Simulation summary

## InGaZnO4 (#10), vacancy–vacancy complex (V_In–V_O), with its cations ordered, on the In site with 6 O neighbours at a mean 2.19 Å and the O site with 3 In + 1 Zn neighbours at a mean 2.12 Å, net spin 1 μB at charge +2 and 2 μB at charge +1, in a metastable form at charge +2
DD-r2SCAN results
remark: may be a broken-symmetry spin state; one charge is never the lowest (negative U); such values missed their lab check
effective harmonic phonon energy of the q = +2 potential energy curve in the +2/+1 configuration coordinate diagram: 27 meV
E_rel (q = +1, from the q = +2 geometry): 1.30 eV
S (q = +1, from the q = +2 geometry): 36
effective harmonic phonon energy of the q = +1 potential energy curve in the +2/+1 configuration coordinate diagram: 32 meV
0 K emission peak width (FWHM) for capture of a CBM electron by the +2 charge state: 0.54 eV

## amorphous SiO2 surface with a coverage of 4.1 OH/nm², etch step (*O)SiF3 + H2O(g) + H2O(g) → *OH + H2O(g) + SiF3(OH)(g) (H2O breaking the last Si-O back bond, with a second H2O as the proton's relay; once the site has reacted with 2 HF), at the Si that starts bonded to F at 1.56, F at 1.57, F at 1.57 and O at 1.60 Å, whose 1.60 Å bond breaks, 1.45 nm² cell
HSE06-D3(BJ)//r2SCAN+rVV10 results
remark: r2SCAN+rVV10 missed its lab check on barriers; one patch of a glass that a learned potential made; one site of one small amorphous model; the surface is metastable, as it has a lower form
ΔE‡ relative to the adsorbed reactants: 0.75 eV
E(TS) − E(separated reactants): -0.42 eV
energy barrier for the back reaction from the adsorbed product complex: 0.31 eV
ΔE_overall (maximum of later-state minus earlier-state energy, incl. desorption): 1.32 eV

## a 2-atom Sb cluster on Cu(111), unreacted with the surface
PBEsol results
remark: the same calculation in r2SCAN+rVV10 missed its lab check
energy of the heaped or upright form less the flat-lying form: 2.27 eV

## diamond cubic Si (Fd-3m), Sb on Si's site next to a vacancy of Si, charge 0, spin 1/2, about Cs symmetry, nucleus: Si with 3 Si at 2.34 to 2.35 Å and 1 Sb at 2.59 Å, 6.02 Å from the atom with the most spin
r2SCAN on HSE06 geometries results
remark: the ground state is unsure; the isotropic part lacks core polarization
isotropic part of the ²⁹Si hyperfine tensor: -20.9 MHz
²⁹Si anisotropic hyperfine parameter b (with A∥ = a + 2b): -5.35 MHz

## Al(CH3)2F adsorbed on Mo(110)
r2SCAN+rVV10//rev-vdW-DF2 results
remark: the same calculation in rev-vdW-DF2 missed its lab check on binding energies; a pose with a barely broken bond is lower; some starts fell apart, so it may be short-lived
ΔG_ads (harmonic approximation, 200 °C, 10 Pa): -0.70 eV
ΔG_ads (harmonic approximation, 300 °C, 10 Pa): -0.42 eV
ΔG_ads (harmonic approximation, 400 °C, 10 Pa): -0.15 eV

## rutile TiO2 (#136), hydrogen–hydrogen complex (H_i–H_i), charge 0, spin 1, about C1 symmetry, nucleus: O with 3 Ti at 1.88 to 2.03 Å, 2.03 Å from the atom with the most spin
DD-PBE0 on HSE06 geometries results
isotropic hyperfine parameter a for ¹⁷O: 2.83 MHz
axial component of the ¹⁷O hyperfine tensor, (A∥ − A_iso)/2: -1.27 MHz
local spin population from Voronoi analysis: 0.013 electrons

## Ru (#194), free-standing (10-10) slab, 0.7 nm thick,, 6 atomic layers, both faces Ru-terminated and cut 0.78 Å above the next layer, with 8.7 F atoms/nm² adsorbed in an ordered layer on the top face
RPBE on rescaled r2SCAN geometries results
remark: this method missed its lab check on elements' work functions
(Φ_top + Φ_bottom)/2: 5.88 eV

## amorphous HfO2 with 6.7 OH per nm², surface Hf atom (bonded to 5 O, and to F of the adsorbate; 1.3 Å below the adsorbate-free surface's top heavy atom) beside reacted F2 (split into 2 × F (on Hf)), coverage 0.84 per nm²
PBEsol ΔSCF on r2SCAN+rVV10 geometries results
remark: its lab check passed, but had no case like this; one small patch, and a learned potential made the glass; other products may be lower; less sure for a transition metal in a compound
XPS chemical shift of Hf 4f7/2 from the substrate component: 0.81 eV